compound, symmetry, case, theory, result, measured
NiFe, "Pmmn, No. 59", "+2% (001) biaxial strain, out-of-plane dimension fixed", GGA-PBEsol, density of states within about 0.2 eV of the Fermi energy 0.913 states/eV per atom; average vF 2.809 10⁵ m/s; spin polarization near the Fermi level -61.86 %; maximum local spin moment 2.568 μB; mean biaxial stress (tension positive) 8.778 GPa, "unstrained Fe0.5Ni0.5 (alloy, Fm-3m): ordered moment 2.6 μB (for Fe, neutron diffraction and magnetometry)"
cobalt monosilicide, "P63/mmc, No. 194", -, LDA, density of states within about 0.2 eV of the Fermi energy 0.841 states/eV per atom, -
Sn2Zr2CGe3, "R3m, No. 160", -, LDA, density of states within about 0.2 eV of the Fermi energy 0.387 states/eV per atom, -
GeSiCSn, "R3m, No. 160", -, r²SCAN+rVV10, density of states within about 0.2 eV of the Fermi energy 0.318 states/eV per atom; average vF 8.898 10⁵ m/s, -